bare AlN(10-10), ordered monolayer of the carboxylic acid C13H10O2 (R-COOH → RCOO* + H*, R = biphenyl-4-yl, H* on a surface anion), 3.24 molecules per nm², 1 per cell
functional: rev-vdW-DF2
mean number of bonds to the surface: 2 per molecule
mean bond length from the molecule's O to the surface's Al: 1.88 Å

clean Rh(111), ordered monolayer of the sulfonic acid C6H6O3S (R-SO3H → RSO3* + ½ H2, R = phenyl), packing density 4.02 molecules/nm², 2 per supercell
functional: rev-vdW-DF2
mean number of bonds to the surface: 3 per molecule
mean bond length from the molecule's O to the surface's Rh: 2.21 Å

clean Al(111), ordered monolayer of the thiol C12H10S (R-SH → RS* + ½ H2, R = biphenyl-4-yl), packing density 3.63 molecules/nm², 1 per supercell
functional: rev-vdW-DF2
mean number of bonds to the surface: 2 per molecule
mean bond length from the molecule's S to the surface's Al: 2.46 Å